Crystal; Symmetry; System; Method; Remark; Result
Cd2MgZn3S6 (cadmium magnesium zinc sulfide); P1, No. 1; -; r2SCAN meta-GGA; -; volume per atom 22 Å3/atom
InAl3N4; R3m; +2.4% biaxial strain in the (0001) plane; GGA-PBEsol; -; "E_strain 15.46 meV per atom; avg. in-plane stress (+ = tension) 8.748 GPa"
Al2CF2; P-3m1, No. 164; -; DFT-LDA; doubtful; "ε_∞ (isotropic average) 3.730; directionally averaged long-wavelength refractive index 1.931"
Ca4Bi6O13; Amm2; -; r2SCAN meta-GGA; -; lowest q = 0 optical phonon frequency ν_opt (minus sign if imaginary) 44.15 1/cm
PdPtSn2S8 (palladium platinum tin sulfide); P-1, No. 2; biaxially strained by +2.4% in the (100) plane; HSE06+D3(BJ); -; "calculated minimum vertical band gap 1.550 eV; E_strain 13.69 meV per atom; avg. in-plane stress (+ = tension) 4.539 GPa"
ordered PbSbO2Br0.5Cl0.5; Amm2, No. 38; +1.6% strain along [001], no Poisson relaxation; GGA-PBEsol; without LO-TO splitting; top zone-centre optical mode 548 1/cm
V-Pt compound V2Pt; Fmmm, No. 69; -; HSE06 hybrid DFT; -; formation energy per atom -0.4 eV atom⁻¹
ZrSn3S7Se; P3m1, No. 156; -; r²SCAN+rVV10; -; hole conductivity effective mass (directional harmonic mean) 0.560 m_0
RuNiAgAl2; I4mm; +1.5% biaxial strain in the (001) plane; GGA-PBEsol; -; resistivity ρ at 300 K 12 uOhm cm
Pd-Cu-Au-Sn compound Pd4CuAuSn4; C2/m, No. 12; -; r²SCAN+SOC; doubtful: it includes the strain energy of another functional's geometry; formation energy per atom -0.3 eV atom⁻¹
ZrP2O6F2; P-3m1; -; r²SCAN+D3(BJ); -; volume per atom 14 Å3/atom
GaPOTeSe2; P1, No. 1; -; r2SCAN meta-GGA; -; hole conductivity effective mass (directional harmonic mean) 1.054 m_0
ordered Si0.5Sn0.5; Cm, No. 8; P = 6 GPa; HSE06 hybrid DFT; doubtful; calculated band gap E_g 0.2 eV
CuSi (copper silicide); Immm, No. 71; P = 7.5 GPa; r2SCAN meta-GGA; -; "a 2.479 angstrom; b 3.552 angstrom; c-axis length 11.90 angstrom; mass per unit volume 5.809 g/cm³; average nearest-neighbor distance ⟨d_NN⟩ 2.370 angstrom; shortest Cu–neighbor distance in the first coordination shell 2.389 angstrom"
RbAuSeTe2; C2/c, No. 15; -; GGA-PBEsol; -; "hole conductivity effective mass (directional harmonic mean) 0.465 m_0; G_VRH 5.82 GPa; Young's modulus E in the Hill approximation 15.65 GPa; Voigt-Reuss-Hill Poisson ratio ν_VRH 0.344; polycrystalline longitudinal elastic wave velocity v_l 1.991 km/s"
B2Al2NAs3; C2, No. 5; -; HSE06 hybrid DFT; -; "mass per unit volume 4.450 g/cm³; average nearest-neighbor distance ⟨d_NN⟩ 1.881 angstrom; a 10.41 angstrom; b 5.021 angstrom; c-axis length 5.015 angstrom; conventional-cell β 116.5 °"